Simulation summary

Q: What does DFT-HSE06 give for Ni on Ge's site in rutile GeO2 (space group P42/mnm) (charge -2, spin 1, about D2h symmetry, nucleus: Ni with 6 O at 1.99 to 2.01 Å, part of the defect and with the most spin) (remark: transition-metal guests' couplings missed their lab check; much of the isotropic part may be the PAW potential's error; the orbital term is left out, and may be large)?
A: The smallest-magnitude principal value of the ⁶¹Ni hyperfine tensor is 66.4 MHz, the ⁶¹Ni principal hyperfine coupling constant of intermediate magnitude is 73.3 MHz, the largest-magnitude principal value of the ⁶¹Ni hyperfine tensor is 78.4 MHz and the core-electron contribution to the isotropic hyperfine constant A_iso of nickel-61 is 85.9 MHz.